Simulation summary

Crystal	Space group	Method	Theoretical band gap [eV]	experiment
wurtzite GaAs	P63mc	HSE06	1.3	GaAs (zincblende, F-43m): band gap 1.4 eV